When the initial uptake of SiH3(NSi2H6) with no inhibitor on Si(100)-(2×1), with one H on each dimer atom versus amorphous Si3N4 with 4.3 NH2 and 4.3 NH per nm² (at 10 Pa precursor) is calculated with transition-state theory on r2SCAN+rVV10 (no better than guessing on published processes) (remark: this method missed its lab check on sticking probabilities; first steps on ideal surfaces, not a film's selectivity; one patch of a glass that a learned potential made; the slab has a lower form; this approach missed its lab check on selectivity; uptake on Si3N4 may be too low), the log10 of the uptake rate on hydrogen-terminated silicon relative to Si₃N₄ at 150 °C is -12.7, the log10 of the uptake rate on hydrogen-terminated silicon relative to Si₃N₄ at 250 °C is -10.2 and the log10 of the uptake rate on hydrogen-terminated silicon relative to Si₃N₄ at 350 °C is -8.5.